Formula & Space group & Theory & net spin moment [μB/atom] \\
\hline
Li11Sr3 & Immm, no. 71 & r2SCAN+rVV10 & 0.00 \\